Calculated properties

Within HSE06+D3, a two-dimensional structure of hexagonal LaHBr₂ (P6₃/mmc) (layer number N = 1) (remark: doubtful: two programs disagree under rev-vdW-DF2) is found to have a calculated smallest direct gap of 5.362 eV.
A two-dimensional structure of orthorhombic SnTeS₄ (Pmn2₁) (thickness of 3 layers) was studied in HSE06+D3(BJ), where its calculated smallest direct gap equals 1.578 eV and its hole eff. mass (directional harmonic avg.) equals 0.521 m₀.
the orthorhombic Hg₄CdSSe₄ (0 1 0) surface (Imm2) (slab thickness = 8.6 Å) was studied in HSE, where its calculated smallest direct gap equals 1.403 eV.
Within HSE, the orthorhombic Ba-Ca-Sn compound BaCaSn (0 0 1) surface (Pnma) (slab thickness = 9.6 Å) is found to have a calculated smallest direct gap of 0.616 eV.
the orthorhombic Al₂BAs₃ (0 1 0) surface (Imm2) (slab thickness = 11.4 Å) was studied in GGA-PBEsol, where its calculated smallest direct gap equals 0.727 eV.
rhombohedral nickel oxide NiO₂ (R3̄m) was studied in LDA, where its calculated smallest direct gap equals 1.163 eV.
Within r²SCAN, the (100) surface of Rb2PdH4 (I4/mmm) (15.0 Å film) is found to have a calculated smallest direct gap of 2.908 eV.
Within LDA, the cubic Mg₆Si₂N (1 1 1) surface (Fm3̄m) (slab thickness = 9.8 Å) is found to have a calculated smallest direct gap of 0.493 eV.
the monoclinic Mg₂BN₂Br (0 1 0) surface (C2/c) (slab thickness = 9.9 Å) was studied in HSE12s, where its calculated smallest direct gap equals 3.516 eV.
Within HSEsol, the orthorhombic ZnGeO₃ (0 0 1) surface (Pnma) (slab thickness = 5.0 Å) is found to have a calculated smallest direct gap of 3.402 eV.
Within HISS, the (110) surface of B4CO4 (I-4) (16.1 Å film) is found to have a calculated smallest direct gap of 7.243 eV.
the orthorhombic In₃AsSSe₂ (1 0 0) surface (Pmn2₁) (slab thickness = 6.2 Å) was studied in HISS, where its calculated smallest direct gap equals 2.276 eV.